[DFT-r2SCAN] Cu2TeCl6, neutral Cu-on-Te antisite in a sheet, 36-atom cell, from the pure elements: E_f = 0.25 eV